DFT results

[HSE06 (relaxed in HSE06)] O interstitial in amorphous In-Ga-O (In:Ga = 1:1), EF = E_CBM, μ = ½E(O₂) (remark: a learned potential made the glass; not checked against measurements, and a related check on crystals missed): standard deviation over sites of the formation energy (charge -2) = 0.37 eV
[HSE06] Cl interstitial in amorphous Ga-Zn-O (Ga:Zn = 1:2), EF = E_CBM, μ = ½E(Cl₂) (remark: a learned potential made the glass; not checked against measurements): standard deviation over sites of the formation energy (charge -1) = 0.31 eV
[DD-PBE0] V_O defect in amorphous In-Ga-Sn oxide, In/Ga/Sn = 1/1/1, EF = E_CBM, μ = ½E(O₂) (remark: a learned potential made the glass; not checked against measurements): standard deviation over sites of the formation energy (charge +2) = 0.72 eV